Simulation summary

crystal, space group, method, result
Ti₆Pt₅Zn, C2/m, r2SCAN, density of states at the Fermi level with spin-orbit coupling 0.65 per eV per atom; cohesive energy including spin-orbit coupling 5.45 eV/atom
MgHfRhPd, F-43m, r2SCAN, density of states at the Fermi level with spin-orbit coupling 0.52 per eV per atom
Mn₂Pd₂Pt, Immm, r2SCAN, density of states at the Fermi level with spin-orbit coupling 0.42 per eV per atom
Au5InGe, P4/mmm, r2SCAN, density of states at the Fermi level with spin-orbit coupling 0.32 per eV per atom
CaAu2ZnGa2, P-3m1, r2SCAN, density of states at the Fermi level with spin-orbit coupling 0.31 per eV per atom
Nb₂W₂Mo₃, C2/m, r2SCAN, density of states at the Fermi level with spin-orbit coupling 0.47 per eV per atom
SrAu₃Sn₂, C2/m, r2SCAN, density of states at the Fermi level with spin-orbit coupling 0.30 per eV per atom
La6RuRh2Pt, R3, r2SCAN, density of states at the Fermi level with spin-orbit coupling 0.49 per eV per atom; cohesive energy including spin-orbit coupling 5.14 eV/atom
Hf₂ZrIr₉, P4/mmm, r2SCAN, density of states at the Fermi level with spin-orbit coupling 0.69 per eV per atom; cohesive energy including spin-orbit coupling 7.09 eV/atom
La2Pt3AgAl4, P-4m2, r2SCAN, density of states at the Fermi level with spin-orbit coupling 0.63 per eV per atom
NbPt₁₂Zn₃, P4/mmm, r2SCAN, density of states at the Fermi level with spin-orbit coupling 0.73 per eV per atom; cohesive energy including spin-orbit coupling 4.99 eV/atom
KCuPuSe₂S, P2₁/m, r²SCAN+rVV10, density of states at the Fermi level with spin-orbit coupling 0.41 per eV per atom
Sr2Pt3AgSn4, P-4m2, r2SCAN, density of states at the Fermi level with spin-orbit coupling 0.41 per eV per atom
Pt₂VSe₃, P2₁/m, r²SCAN+rVV10, density of states at the Fermi level with spin-orbit coupling 0.47 per eV per atom
NbWMo₂, P4/mmm, r2SCAN, density of states at the Fermi level with spin-orbit coupling 0.46 per eV per atom
Sc2BiSb, R-3m, r²SCAN+rVV10, density of states at the Fermi level with spin-orbit coupling 0.17 per eV per atom
VW₃Mo₈, Immm, r2SCAN, density of states at the Fermi level with spin-orbit coupling 0.48 per eV per atom
Sr₂InBiP, P2₁/m, r²SCAN+rVV10, density of states at the Fermi level with spin-orbit coupling 0.40 per eV per atom
ScTa₄Mn₅, P4/mmm, r2SCAN, density of states at the Fermi level with spin-orbit coupling 0.54 per eV per atom; cohesive energy including spin-orbit coupling 5.08 eV/atom
SrAg₂Au, Cmcm, r2SCAN, density of states at the Fermi level with spin-orbit coupling 0.31 per eV per atom
La₈Ru₂Ir₃, C2/m, r2SCAN, density of states at the Fermi level with spin-orbit coupling 0.54 per eV per atom; cohesive energy including spin-orbit coupling 5.27 eV/atom
YbMgTl₂, Fm-3m, r2SCAN, density of states at the Fermi level with spin-orbit coupling 0.40 per eV per atom
LaAu₂InSi, P4/nmm, r2SCAN, density of states at the Fermi level with spin-orbit coupling 0.35 per eV per atom
Ti3WRh2, P4/mmm, r2SCAN, density of states at the Fermi level with spin-orbit coupling 0.61 per eV per atom; cohesive energy including spin-orbit coupling 5.93 eV/atom
Ba₂SrCaPt, P4/mmm, r2SCAN, density of states at the Fermi level with spin-orbit coupling 0.68 per eV per atom
Ta₅GeSi₂, I4/mcm, r2SCAN, density of states at the Fermi level with spin-orbit coupling 0.36 per eV per atom
Ba₂Bi₂O₅, P4/mmm, r2SCAN, density of states at the Fermi level with spin-orbit coupling 0.06 per eV per atom
Sc₆Ga₅Sb, Cmmm, r2SCAN, density of states at the Fermi level with spin-orbit coupling 0.65 per eV per atom
Ca₂La₃Sn₄, P2₁/c, r2SCAN, density of states at the Fermi level with spin-orbit coupling 0.53 per eV per atom
Mn₃Pt₄Zn, Pmmm, r2SCAN, density of states at the Fermi level with spin-orbit coupling 0.17 per eV per atom; cohesive energy including spin-orbit coupling 4.66 eV/atom
Tl₂ZnV₃F₁₂, C2/m, r²SCAN+U, density of states at the Fermi level with spin-orbit coupling 0.13 per eV per atom
Ti₆RuTe₂, P-62m, r2SCAN, density of states at the Fermi level with spin-orbit coupling 0.85 per eV per atom